SiBr3CH3 on (110)-oriented tetragonal MoSi2 with a mixed Mo/Si terminating layer by detailed balance with unit sticking on RPBE//rev-vdW-DF2 (remark: the same calculation in rev-vdW-DF2 missed its lab check on binding energies) → base-10 logarithm of the desorption rate constant in s⁻¹ at 200 °C 10.1, base-10 logarithm of the desorption rate constant in s⁻¹ at 300 °C 11.3, base-10 logarithm of the desorption rate constant in s⁻¹ at 400 °C 12.1
CF3COOH on clean α-Al2O3(0001), non-dissociative adsorption, θ = 0.73 nm⁻² by rev-vdW-DF2//r2SCAN+rVV10 (remark: not checked against measurements; at best metastable, as a reacted form is lower in r2SCAN+rVV10; a bond of the surface opens) → binding energy to the surface (negative if bound) -1.14 eV
amorphous InGaZnO4 (a-InGaZnO4), 14 O atoms (those within 4 Å of the defect) at an O vacancy (charge +2; the missing O was bonded to 1 Ga and 2 Zn; nearest metals Zn at 1.9 Å, Ga at 2.1 Å, Zn at 2.6 Å, Zn at 2.8 Å and Zn at 3.3 Å) by DFT-r2SCAN (remark: not checked against measurements; a learned potential made the glass; without the cell's charged background, about 0.2 eV higher per unit of positive charge) → initial-state contribution to the mean oxygen 1s binding-energy shift from the same atoms in the absence of the defect 0.16 eV
SiO2 (P3121), α-quartz structure, in shear on (01-11) along [-12-1-3], other stresses relaxed by DFT-r2SCAN (remark: the indices depend on the axes' setting, which may be turned 180° about c from the usual one) → shear stress based on instantaneous area at a shear strain γ of 1.4% 0.48 GPa, shear stress based on instantaneous area at a shear strain γ of 3.5% 1.18 GPa, shear stress based on instantaneous area at a shear strain γ of 7% 2.28 GPa, shear stress based on instantaneous area at a shear strain γ of 10.5% 3.30 GPa, shear stress based on instantaneous area at a shear strain γ of 14% 4.33 GPa, shear stress based on instantaneous area at a shear strain γ of 17.5% 5.48 GPa
LiIr (P-6m2), at the r2SCAN equilibrium geometry by LAK + Boltzmann transport with a constant mean free path (remark: the same calculation in r2SCAN missed its lab check; so anisotropic that a polycrystal's value can lie far from the mean; numerically unsure, as it hardly conducts in one direction) → ordinary Hall coefficient R0 at 295 K in a weak field parallel to a (negative for electron-like carriers) 1.20 ×10⁻¹⁰ m³/C, ordinary Hall coefficient R0 in the low-field limit (T = 295 K, H ∥ c, negative for electrons) 1.13 ×10⁻¹⁰ m³/C, orientation-averaged normal Hall coefficient at 295 K (low field, negative for n-type conduction) 1.18 ×10⁻¹⁰ m³/C
dissociation of an isolated AsH2Br molecule into AsH2 and Br⁻ upon capture of a free electron by ωB97M-V//ωB97X-D3(BJ) (remark: not checked against measurements) → thermodynamic threshold energy at 0 K -0.71 eV
alpha-titanium, substitutional cadmium atom by DFT-PBEsol (remark: this method missed its lab check) → relaxation volume 2.5 Å3, strain derivative of the formation energy under tensile biaxial strain in the (001) plane 7 meV/%, strain derivative of the defect formation energy under uniaxial tension along [100] 2 meV/%
bare Ta(110) surface, surface Ta atom (bonded to 10 Ta, and to O of the adsorbate; level with the adsorbate-free surface's top heavy atom; one of 2 alike) beside reacted MeOH (split into CH3O (on Ta) and H (on Ta)), adsorption density 0.81 nm⁻² by RPBE ΔSCF on r2SCAN+rVV10 geometries (remark: other products may be lower) → Ta 4f7/2 core-level binding energy relative to EF (calibrated against one experimental peak) 22.02 eV, Ta 4f7/2 chemical shift referenced to the substrate's own Ta 4f7/2 line 0.45 eV
CoAl (Pm-3m), interstitial C, most stable site, C next to 2 Co and 4 Al, C taken from CH4 with release of H2 by DFT-r2SCAN (remark: not checked against measurements; run without spin, though r2SCAN would give the crystal moments) → dissolution energy neglecting zero-point vibrations 5.12 eV, heat of solution with zero-point correction 4.59 eV
Al-site Cu at the [1-10] symmetric tilt Σ3 (111) grain boundary in CsCl-type RhAl, areal solute density 1/0.61 nm⁻² by RPBE (remark: not checked against measurements) → segregation energy at the most stable site, relative to a substitutional site in bulk RhAl (negative = favorable segregation) -0.21 eV
B in place of one Si atom in the top plane of the Si-terminated MnP-type RhSi(011) surface, b < a < c setting by RPBE on rescaled rev-vdW-DF2 geometries (remark: the same calculation in rev-vdW-DF2 missed its lab check on pure metals) → E_subst for B replacing Si, with μ(B) = E(BH3, gas) − (3/2)E(H2, gas) and μ(Si) = E(solid Si) per atom 0.43 eV, energy of the impurity at this site relative to the same kind of site 4.2 Å deep (negative means more stable here) -0.63 eV
reaction Ni(dmap)2(g) + SiH2Cl2(g) → NiSi(s) + 2 CH3N(CH3)CH2C(CH3)O(g) + H2(g) + 2 HCl(g), dmap: 1-dimethylamino-2-propoxide by ωB97M(2) with measured sublimation enthalpies and rev-vdW-DF2's formation energy of the solid (remark: the same calculation in ωB97M-V missed its lab check) → reaction enthalpy ΔH at T = 298 K 2.00 eV
SiHF3(ads) → SiF3(ads) + H(ads) on Si-terminated IrSi(011) (axes b < a < c) by rev-vdW-DF2 → Si–H distance in the transition state, breaking bond 1.52 angstrom, absolute value of the transition-state imaginary frequency, frozen slab 51 cm⁻¹, net Bader charge of the adsorbate at the transition state -0.05 e, ΔZPE‡ (forward) -0.02 eV
clean molybdenum (110) surface, ordered monolayer of the alcohol C18H38O (R-OH → RO* + ½ H2, R = octadecyl), 3.58 molecules per square nanometre, with 1 in the computational cell by r2SCAN+rVV10 on rev-vdW-DF2 geometries (remark: this kind of calculation missed its lab check; such changes were mostly too negative) → work function change upon coating -1.87 eV
bilayer of α-In2Se3-type Ga2Se3 (fourfold side down) on α-In2Se3-type Ga2Se3 (fourfold side up) in AcBbA AcCbA stacking, stacking notation starts at the bottom, capitals mark anions by rev-vdW-DF2 (remark: not checked against measurements; sensitive to the choice of valence shells) → energy relative to AcBbA BaAcB stacking 69.69 meV per unit cell, interlayer spacing d (between the facing atomic planes) 3.892 angstrom
gas-phase reaction As(OSiMe3)3 → As(OSiMe3)2 + OSiMe3 by a collision-limit estimate on ωB97M-V//PBE0-D3(BJ) (remark: not checked against measurements) → log10 of the upper limit to the high-pressure-limit rate constant (s⁻¹) at 200 °C -23.0, log10 of the upper limit to the high-pressure-limit rate constant (s⁻¹) at 300 °C -15.3, log10 of the upper limit to the high-pressure-limit rate constant (s⁻¹) at 400 °C -9.9
Si40O40N18C10H14 model of amorphous SiOCN with 11 at.% hydrogen, reaction Si-O + H2O → Si-OH + H-O of one molecule with one Si-O bond, on average for 3 bonds taken as representative by rev-vdW-DF2 on r2SCAN+rVV10 geometries (remark: the same calculation in r2SCAN+rVV10 missed its lab check on reaction energies; the glass is a bond-switching model; at some sites the attacked bond doesn't fully break) → ΔrE relative to the infinitely separated molecule and glass, negative if exoergic 0.98 eV
Ru (P63/mmc), N-N pair (interstitial N), 96-site supercell, 2.58 Å apart, sharing 3 host neighbours, each N beside 6 Ru by DFT-r2SCAN → change in relaxation volume upon pair formation 0.1 Å3, maximum displacement d_max of the host atoms 0.17 angstrom, Bader charge on N -1.07 e, shortest nitrogen-ruthenium distance 1.94 angstrom
gaseous SnH3Ph, name: trihydrido(phenyl)tin by ωB97M-V//ωB97X-D3(BJ) → energy change of the cation on relaxation from the neutral geometry -0.24 eV
dissociative electron ionisation of an isolated YCl2 molecule into YCl⁺, atomic chlorine and 2 outgoing electrons by CCSD(T)//ωB97X-D3(BJ) (remark: not checked against measurements) → thermodynamic threshold energy at 0 K 11.46 eV
one V atom on a free-standing pristine TaS2 monolayer with the trigonal prismatic 1H structure by RPBE on rev-vdW-DF2 geometries (remark: not checked against measurements) → cross-layer diffusion barrier starting at the landing site 2.98 eV
zinc-blende GaAs (F-43m), Sn on Ga's site, charge +1, no free-carrier scattering, 1e20 defects/cm³ by PBEsol (partly with r2SCAN force constants) + T-matrix and Boltzmann transport (remark: the same calculation in r2SCAN missed its lab check on dopants that give free carriers; the defect's scattering is probably a little low) → mean phonon relaxation rate due to defect scattering at 0.5 THz 0.0089 ns⁻¹, mean phonon relaxation rate due to defect scattering at 1 THz 0.22 ns⁻¹, mean phonon relaxation rate due to defect scattering at 1.5 THz 3.5 ns⁻¹, mean phonon relaxation rate due to defect scattering at 2 THz 26 ns⁻¹, mean phonon relaxation rate due to defect scattering at 3 THz 12 ns⁻¹, mean phonon relaxation rate due to defect scattering at 4 THz 4.3 ns⁻¹
amorphous In-Ga-Zn oxide (In:Ga:Zn = 4:2:3), O atom (bonded to 2 In, 1 Ga and 1 Zn; 3.63 Å from the defect) at interstitial H (charge +1; as a hydroxyl; nearest metals Ga at 2.4 Å, In at 2.7 Å, Ga at 2.8 Å, In at 2.8 Å and In at 2.8 Å) by LAK on r2SCAN geometries (remark: such values missed their lab check; a learned potential made the glass) → ¹⁷O QCC (C_Q) 3.52 MHz
the aqueous reaction CH3COOH + Si(OH)3(OB(OH)2) → B(OH)2(OC(O)(CH3)) + Si(OH)4, undissociated molecules at 1 mol/L in pure water, no explicit solvent by ωB97M-V/SMD//B3LYP-D4 (remark: checked against only a few measurements) → ΔrG(25 °C) 19.8 kJ/mol, reaction energy (electronic, no ZPE or thermal corrections) 22.1 kJ/mol